PBEsol gives the (010) facet of ordered GaP$_{0.8}$As$_{0.2}$ (No. 8) (3.9 Å film) a surface energy of 0.67 J/m2.
PET-OMAD-S (machine-learned potential) gives the (111) facet of Cu3Au-type TiPt$_{3}$ (11.3 Å film) a surface energy of 1.81 J/m2.
r2SCAN gives the (010) surface of NbMnP (Pnma) (7.2 Å film) (remark: doubtful: it includes the strain energy of another functional's geometry) a surface energy of 2.15 J/m2.
PBE predicts that the (100) facet of ordered InAs$_{0.5}$Sb$_{0.5}$ (No. 31) (4.5 Å film) has a surface energy of 0.31 J/m2.
SevenNet-l3i5 (machine-learned potential) predicts that the (001) facet of ordered Ge$_{0.5}$Si$_{0.5}$O$_{2}$ (No. 4) (14.0 Å film) has a surface energy of 1.42 J/m2.
r2SCAN gives the (100) facet of Ag$_{2}$Ti$_{2}$SiGe (No. 31) (5.7 Å film) a surface energy of 1.65 J/m2.
r2SCAN predicts that the (001) facet of MnP-type PdGe (No. 62) (6.2 Å film) (remark: doubtful: it includes the strain energy of another functional's geometry) has a surface energy of 1.29 J/m2.
PBEsol predicts that the (11$\bar{2}$0) facet of CaZn$_{2}$Sb$_{2}$ (No. 164) (8.8 Å film) has a surface energy of 0.54 J/m2.
PBEsol gives the (11$\bar{2}$0) facet of anti-NiAs-type NbN (8.9 Å film) a surface energy of 2.91 J/m2.
PBE+U predicts that the (100) facet of ordered Mg$_{0.5}$Zn$_{0.5}$O (No. 65) (15.7 Å film) (remark: doubtful: it includes the strain energy of another functional's geometry) has a surface energy of 2.86 J/m2.
LDA predicts that the (100) facet of α-MoSi$_{2}$ (No. 139) (8.0 Å film) (remark: doubtful: it includes the strain energy of another functional's geometry) has a surface energy of 3.07 J/m2.
MEAM (force field) predicts that the (11$\bar{2}$0) facet of CoCu (No. 166) (6.2 Å film) has a surface energy of 1.70 J/m2.
PBE predicts that the (110) facet of body-centered cubic Ta (4.7 Å film) has a surface energy of 2.37 J/m2. When Ta (bcc, Im-3m) is measured, the mean surface energy is 2.8 J/m².
PBEsol gives the (11-20) surface of KYS2 (R-3m) (6.1 Å film) (remark: doubtful: it includes the strain energy of another functional's geometry) a surface energy of 0.82 J/m2.
PBE gives the (010) facet of SrVN$_{2}$ (No. 14) (7.3 Å film) (remark: doubtful: it includes the strain energy of another functional's geometry) a surface energy of 1.37 J/m2.
MACE-MPA-0+D3(BJ) (machine-learned potential) predicts that the (010) facet of Pb$_{2}$ZrTiO$_{6}$ (No. 38) (16.0 Å film) has a surface energy of 0.99 J/m2.